Calculated properties

- Ni3Pt4Fe [P4mm, No. 99]: PET-OMat-S (machine-learned potential) E_f -0.11 eV per atom
- AuAg2PdIn [R3m]: DFT-PBEsol E_f -0.07 eV per atom